Computed values

compound  case  method  remark  mean O-Ti ICOHP for added oxygen bonded to 2 Ti [eV]  avg. O-Ti bond order from ICOBI, added O on 2 Ti
TiN(100) from a bare start, with 5.6 N per nm² substituted, each by 2 O  A = 0.71 nm² per surface cell  r2SCAN+rVV10  a rebuilt layer, which a real surface needn't reach; from a provisional projection  -5.88  0.97